First-principles data

## hydroxylated (101) face of α-cristobalite SiO2 with 4.9 OH nm⁻² present as single silanols, band of the bend of OH bonded to Si (the higher in wavenumber of 2 such; one mode per cell) at the reacting site before the step Ta-O-H* + HfCl4 → Ta-O-HfCl3* + HCl (earlier: TaCl5 binds at O-H and loses Cl as HCl, then H2O replaces the grafted group's Cl with OH, releasing HCl (four times)), 1.6 nm² surface cell
DFT-PBEsol results
remark: such values missed their lab check in r2SCAN+rVV10
harm. freq.: 1142 cm-1

## pristine Rh(111) slab, band of the O-C stretch of CH3 bonded to O (one mode per cell) at the reacting site before the step OMe* → O* + CH3* (earlier: OMe is adsorbed alone), 1.0 nm² surface cell
DFT-PBEsol results
remark: such values missed their lab check in r2SCAN+rVV10
harm. freq.: 1010 cm-1

## hydroxylated monoclinic HfO2(-111), with 2.3 terminal OH and 2.3 bridging OH per nm², band of the Hf-O stretch of OH bonded to Hf and Zn (one mode per cell) at the reacting site after the step O-H* + ZnEt2 → O-ZnEt* + C2H6, 1.3 nm² cell
DFT-PBEsol results
remark: such values missed their lab check in r2SCAN+rVV10; the product may have lower forms
harm. freq.: 468 cm-1

## zinc-blende InP (F-43m), N on P's site next to S on P's site, charge +1, Cs symmetry, local vibrational mode: the 3rd highest of 3
DFT-r2SCAN results
harm. freq.: 417 cm-1
ω_harm (64-site cell, 1 k-point): 414 cm-1
harmonic wavenumber after ¹⁴N → ¹⁵N isotopic substitution at the defect N atom: 404 cm-1

## wurtzite AlN (P63mc), Ge on Al's site next to interstitial N, charge 0, Cs symmetry, local vibrational mode: the only one, an asymmetric N-N-Ge stretch
RPBE at r2SCAN's lattice results
harm. freq.: 1118 cm-1

## amorphous InGaZnO4 surface with 6.9 OH groups per nm², band of the Hf-O stretch of OH bonded to Hf and In (mixed with the bend of OH bonded to Ga and In; one mode per cell) at the reacting site before the step O-H* + O-HfCl3* → (O)2HfCl2* + HCl (earlier: HfCl4 binds at O-H and loses Cl as HCl), 1.2 nm² surface cell
DFT-PBEsol results
remark: such values missed their lab check in r2SCAN+rVV10; one small patch, and a learned potential made the glass
harm. freq.: 525 cm-1

## otherwise H-terminated Si(110), band of the Si-H stretch of SiH bonded to three Si (2 modes per cell) beside the reacting site before the step SiH3CH3(g) → SiH3* + CH3* (at two bonded surface atoms (bare Si and bare Si)), 1.3 nm² surface cell
rev-vdW-DF2 results
harmonic band position averaged over modes with intensities as weights: 2080 cm-1

## H-terminated Si0.5Ge0.5(100)-(2×1) (one H per dimer atom), band of the rock of CH3 bonded to Si (the 3rd highest in wavenumber of 3 such; one mode per cell) at the reacting site after the step Si-H* + SiMe3(NMe2) → Si-SiMe3* + HNMe2, 1.2 nm² surface cell
rev-vdW-DF2 results
remark: one random arrangement of the alloy; the product may have lower forms
harm. freq.: 664 cm-1

## pristine Ru(0001) slab, band of the symmetric W-F stretch of F bonded to Ru and W (one mode per cell) at the reacting site after the step WF5* → WF4* + F* (earlier: WF6 dissociates at its bond to F), 1.0 nm² surface cell
DFT-PBEsol results
remark: such values missed their lab check in r2SCAN+rVV10; the product may have lower forms
harm. freq.: 545 cm-1

## clean MgO(100), band of the umbrella of CH3 bonded to N (mixed with the antisymmetric deformation of CH3 bonded to Si; 2 modes per cell) at the reacting site after the step SiMe3(NMe2) → SiMe3* + NMe2*, 1.4 nm² surface cell
r2SCAN+rVV10 results
remark: such values missed their lab check in r2SCAN+rVV10; the product may have lower forms
harmonic band position averaged over modes with intensities as weights: 1424 cm-1
harmonic frequency with H replaced by D: 1134 cm-1

## bare La2O3(0001) in its hexagonal phase, band of the rock of CH3 bonded to Si (mixed with the antisymmetric Si-C stretch of CH3 bonded to Si; the lower in wavenumber of 2 such; 2 modes per cell) at the reacting site after the step SiMe3(NMe2) → SiMe3* + NMe2*, 1.2 nm² surface cell
rev-vdW-DF2 results
remark: such values missed their lab check in r2SCAN+rVV10; the product may have lower forms
harmonic band position averaged over modes with intensities as weights: 736 cm-1

## β-Si3N4(0001) with 6.0 NH2 and 6.0 NH per nm², gain peak (mostly the N-H stretch of weakly hydrogen-bonded NH bonded to two Si) in the infrared difference spectrum (after less before, reacting groups only, field normal to the surface, 20 cm-1 line width) of the step N-HfCl3* + N2H4 → N-HfCl2(NHNH2)* + HCl (earlier: HfCl4 binds at N-H and loses Cl as HCl), 1.5 nm² cell
r2SCAN+rVV10 results
remark: such values missed their lab check in r2SCAN+rVV10; the product may have lower forms
harm. freq.: 3423 cm-1

## wurtzite GaN (P63mc), P on N's site next to interstitial F, charge -1, Cs symmetry, local vibrational mode: the 3rd highest of 9, mostly of atoms other than the defect's F, in a phonon gap
RPBE at r2SCAN's lattice results
remark: its lab check passed, but had no case like this; the structure may be metastable in r2SCAN
harm. freq.: 506 cm-1

## germanium (001) (clean, 2x1 reconstruction), band of the antisymmetric P-H stretch of PH2 bonded to Ge (one mode per cell) at the reacting site after the step PH3(g) → PH2* + H* (at the two atoms of one dimer (bare Ge and bare Ge)), 2.6 nm² surface cell
r2SCAN+rVV10 results
remark: the product may have lower forms
harm. freq.: 2361 cm-1
anharmonic frequency (Morse estimate): 2269 cm-1
harmonic frequency with H replaced by D: 1697 cm-1

## monoclinic ZrO2 (P21/c), Al on Zr's site next to Si on Zr's site, charge -1, C1 symmetry, local vibrational mode: the 2nd highest of 3
DFT-r2SCAN results
remark: its lab check passed, but had no case like this
harm. freq.: 875 cm-1
ω_harm (72-site cell, 1 k-point): 886 cm-1
harmonic LVM frequency ω with ³⁰Si instead of ²⁸Si as the defect Si atom: 865 cm-1

## pristine Mo(110) slab, band of the rock of CH3 bonded to C (mixed with the twist of CH2 bonded to C and three Mo; the lower in wavenumber of 2 such; one mode per cell) at the reacting site before the step Et* + H* → C2H6 (earlier: C2H6 dissociates at a bond to H), 1.1 nm² surface cell
DFT-PBEsol results
remark: such values missed their lab check in r2SCAN+rVV10
harm. freq.: 910 cm-1